When the reaction NMe2* → NMe* + CH3* (ligand's decomposition on a metal; following HNMe2 → NMe2* + H) on bare Cu(111) (0.88 nm² cell) is calculated with r2SCAN+rVV10, the TS bond length of the N–C bond that is cleaved is 2.08 Å and the lower bound on ν‡ (imaginary mode, absolute value) is 476 1/cm.